Calculated properties

compound; symmetry; case; theory; remark; result
wurtzite ZnO; P63mc; Ag on Zn's site, charge 0, spin 1/2, about C3v symmetry, nucleus: Zn with 4 O at 1.95 to 1.98 Å, 3.23 Å from the atom with the most spin, mean of 3 alike; HSE06 hybrid DFT; the isotropic part lacks core polarization; "⁶⁷Zn isotropic hyperfine interaction A_iso -3.02 MHz; axial component (A∥ − A_iso)/2 of the ⁶⁷Zn hyperfine tensor 0.56 MHz"
gas-phase dissociative electron attachment e⁻ + MoCl2(NMe2) → MoCl(NMe2)⁻ + Cl; -; -; r2SCAN-D4//ωB97X-D3(BJ); "not checked against measurements; a ground state's spin is unsure"; 0 K thermochemical threshold energy 3.33 eV
EtCp adsorbed on Ni/Si-terminated NiSi(010) (axes b < a < c); -; -; rev-vdW-DF2; -; "smallest bond length between C of the adsorbate and Si of the surface 1.91 Å; smallest bond length between C of the adsorbate and Ni of the surface 2.12 Å; longest intra-adsorbate C-C bond length 1.57 Å"
a-C:H with 36 at.% H (modeled as C96H54); -; one He atom, lowest-energy site in one cell, centered 2.77 Å from the nearest atom of the pristine glass, shortest contact He–H 2.77 Å; r2SCAN+rVV10; "not checked against measurements; the glass is a bond-switching model"; "energy of solution from the gas phase (negative if energetically favourable) -0.04 eV; change in zero-point energy on dissolution 0.01 eV"
amorphous indium gallium zinc oxide with an atomic ratio of In:Ga:Zn = 3:1:1; -; "In atom (bonded to 5 O; 3.69 Å from the defect) at an O vacancy holding one H (charge -1; as H on metal; the missing O was bonded to 2 In and 2 Zn; nearest metals Ga at 1.6 Å, In at 1.6 Å, Zn at 2.1 Å, Ga at 3.2 Å and Zn at 3.4 Å)"; LAK on r2SCAN geometries; "such values missed their lab check, which had only other elements; a learned potential made the glass; it may ionize in a larger cell; metals trap two of the electrons, and in HSE06 such forms are almost never as stable as charge +1"; C_Q(¹¹⁵In) -229 MHz
Al(CH3)3 on Ru(10-11); -; -; r2SCAN+rVV10//rev-vdW-DF2; "the same calculation in rev-vdW-DF2 missed its lab check; some starts fell apart, so it may be short-lived"; "Ead (negative = bound) -2.67 eV; formation energy relative to Al(s), CH4(g) and H2(g) -0.49 eV"
aqueous-phase scission of the silicon–oxygen bond in Si(OSiH3)(OH)2-OSiH3 (a molecular model for SiO2) by the OH⁻ ion; -; associative attack at 1 molar etchant, with 3 more water molecules included explicitly; ωB97M-V/SMD//B3LYP-D4; this method missed its lab check; "reactant complex (RC) electronic energy relative to infinitely separated reactants -94.4 kJ mol⁻¹; ΔE_elec of TS1 (Si–O formation, H transfer) vs. separated reactants -45.5 kJ mol⁻¹; electronic energy of the intermediate (IM, adduct) relative to the separated-reactant asymptote -93.2 kJ mol⁻¹; electronic energy of the second transition state (Si–O bond breaking) with respect to the isolated reactants -60.8 kJ mol⁻¹; electronic energy of the product complex relative to the isolated reactants -90.3 kJ mol⁻¹"
C at the coincidence interface of Rh(111) with two sheets of graphene; -; one solute atom per 0.81 nm², matched at 13:16 surface cells, rotated by 13.9°, graphene strained by -1.6% and -1.6%; rev-vdW-DF2; "the same calculation in r2SCAN missed its lab check; an idealized interface, with no sites tried inside the graphene"; Rice–Wang ΔW_sep per solute atom (solute on the graphene fracture surface, < 0 if embrittling) 5.69 eV
Al3Lu; Pm-3m; Al vacancy; r2SCAN + dilute-defect thermodynamics with r2SCAN vibrations; this method missed its lab check on diffusion in compounds; "base-10 logarithm of the equilibrium number of defects per lattice site at 400 °C in the stoichiometric compound -9.7; log10 of the equilibrium defect concentration per lattice site at 400 °C with 0.2 at.% excess Al -12.0; log10 of the equilibrium defect concentration per lattice site at 400 °C with 0.2 at.% excess Lu -6.7"
gas-phase dissociation YCp → Y + Cp; -; -; CCSD(T)//ωB97X-D3(BJ); "not checked against measurements; a ground state's spin is unsure; an atom's spin-orbit lowering may be too small"; dissociation energy at 0 K 4.26 eV
hafnium(IV) oxide (HfO2); Pca21; oxygen vacancy, 4-coordinate O site, mean O–Hf bond length 2.18 Å, spin-only moments 0 μB (charge 0) and 1 μB (charge -1); HSE06 hybrid DFT; -; "configuration coordinate displacement ΔQ for the 0/-1 transition 2.61 amu^½ Å; maximum atomic displacement between charge states 0 and -1 0.15 Å"
SiH adsorbed on Mo(110) precovered with 14.3 Si per nm²; -; 1.12 nm² cell; rev-vdW-DF2; the surface itself rearranges; "smallest bond length between Si of the adsorbate and Mo of the surface 2.45 Å; shortest Si(adsorbate)–Si(surface) bond length 2.76 Å; length of the Si–H bond in the adsorbed state 1.50 Å"
Ni2Al3; P-3m1; chlorine substitutional on aluminum, crystallographic position 2d, occupied by Al in the ideal crystal; RPBE + defect scattering theory; not checked against measurements; direction-averaged residual resistivity per atomic percent in the dilute limit 26.3 μΩ cm per at.%
gaseous InMe3(OMe2); -; name: (dimethyl ether)trimethylindium; r2SCAN-D4//ωB97X-D3(BJ); not checked against measurements; "vertical IP 8.10 eV; AIE 7.19 eV"
clean (111) surface of aluminum; -; "surface Al atom (bonded to 6 Al, and to C of the adsorbate; 0.6 Å above the adsorbate-free surface's top heavy atom) beside reacted InMe3 (split into C2H6In (on Al) and CH3 (on Al)), θ = 0.91 nm⁻²"; RPBE ΔSCF on r2SCAN+rVV10 geometries; "its lab check passed, but had no case like this; other products may be lower"; "binding energy Eb of the aluminum 2p3/2 level with respect to the Fermi energy after calibration to one experimental line 72.60 eV; XPS chemical shift of Al 2p3/2 from the substrate component -0.04 eV"
clean InP(110); -; Hf atom (bonded to 4 Cl, and to P of the surface) of intact adsorbed HfCl4, θ = 0.68 nm⁻²; r2SCAN ΔSCF on r2SCAN+rVV10 geometries; "its lab check passed, but had no case like this; its calibration, in a metal, may not carry over; less sure, as electrons probably drifted into a level that the hole pulls down; less sure for a transition metal in a compound"; BE(Hf 4f7/2) relative to E_vac of the surface prior to adsorption (single-line experimental calibration) 21.84 eV
a 5-atom Ru cluster on bare β-Mo2N(001); -; lowest form found, unreacted with the surface; r2SCAN+rVV10; "this method missed its lab check; the slab's magnetism may be an artefact"; "per-atom energy with the bulk metal as zero 1.25 eV; cohesive energy per atom of the adsorbed cluster, including its bonding to the surface, vs. free atoms (positive = bound) 5.42 eV"
reaction of [Co(H2O)6]³⁺ with C6H4N3⁻ in water to give [Co(C6H4N3)(H2O)5]²⁺ and H2O; -; ligand, in any protonation state: benzotriazole; PBE0-D3(BJ)/SMD//B3LYP-D4 with no outer waters; "the same calculation in ωB97M-V/SMD missed its lab check; the method's mean absolute error on like measurements is 8.8 log units; a ligand is largely a radical, so the oxidation state is only formal"; log K for binding at 25 °C 29.2
L10 PdCd; -; -; PBEsol + Boltzmann transport with electron-phonon scattering; "the same calculation in r2SCAN missed its lab check on Hall coefficients for a constant mean free path; the functionals disagree on the Hall coefficient's sign"; "295 K ordinary Hall coeff. (low field, B along a, − for electrons, + for holes) -0.313 ×10⁻¹⁰ m³/C; normal Hall coefficient at 295 K in a weak magnetic field parallel to c (negative for n-type conduction) 0.937 ×10⁻¹⁰ m³/C; low-field ordinary Hall constant at 295 K, averaged over field directions (positive if hole-like) 0.104 ×10⁻¹⁰ m³/C; μ_Hall (295 K, e-ph scattering only, from direction-averaged quantities) 3.3 cm²/(V s)"
O interstitial in a TiN(001)/amorphous HfO2/TiN(001) stack with 5.2 additional O per nm²; -; 9.4 Å from the outermost electrode plane at interface 2, in a-HfO2, 8.6×10¹³ cm⁻²; LAK; one site in one model; "charge state adopted at the electrode's Fermi energy -2 e; electrons donated by the defect to the electrode (Bader) -0.64; qB(O), the net Bader charge -1.36 e"
unsaturated bond on a Si atom bonded to three other Si atoms, close to the interface of Si2N2O on Si(001); -; 1.0 Å into the Si from interface 2, total charge 0, reaction: Si-H + HF → Si-F + H2; HISS + transition-state theory with a kT/h prefactor; "one path at one site in one model; the bonds that change differ from those named; not checked against measurements"; "log10(k_forward [s⁻¹]), ZPE included, at 125 °C -7.7; log10(k_forward [s⁻¹]), ZPE included, at 400 °C 1.0; decadic logarithm of the ZPVE-corrected rate constant of the reverse reaction in s⁻¹ at 125 °C -15.3; decadic logarithm of the ZPVE-corrected rate constant of the reverse reaction in s⁻¹ at 400 °C -3.6"
hydrogenated amorphous silicon carbonitride (a-SiCN:H, 39 at.% H, Si36N22C28H54 cell); -; reaction Si-C + HCl → Si-Cl + H-C of one molecule with one Si-C bond, typical-bond average, N = 2; PBE0-D3(BJ) on r2SCAN+rVV10 geometries; "barely checked against measurements; the glass is a bond-switching model; probably about 0.2 eV too low, to judge by coupled cluster on molecules; many such bonds gave no path; the molecule may have easier ways to react"; "ETS (vs. free gas + empty glass) 1.91 eV; Ea (from the molecule's lowest state next to the bond) 2.21 eV"
gaseous Rh(CO)(N2)⁺; -; triplet, cation of: carbonyl(dinitrogen)rhodium; r2SCAN-D4//ωB97X-D3(BJ); the singlet is spin-contaminated, so the true gap may differ much; Eel(S = 0) − Eel(S = 1) 0.26 eV
polar o-phase (Pca21) ZrO2 containing uncompensated O vacancies at a site concentration of 3.12%; -; Zr32O62 cell at its equilibrium lattice parameters; r2SCAN meta-GGA; not checked against measurements; "bulk modulus (Voigt–Reuss–Hill average) 198 GPa; GH 104 GPa"